Simulation summary

Calculations on Ga₃O₃N (space group R3̄m, #166) with r2SCAN meta-GGA yield an enthalpy of formation of -1.63 eV/atom. With r2SCAN+rVV10, we obtain for double perovskite Ba2ScNbO6 (space group Fm-3m) an enthalpy of formation of -3.50 eV/atom.